Simulation summary

Q: What does DFT-r2SCAN give for BaSrSi2O6 (space group P21)?
A: The formation energy is -3.22 eV per atom.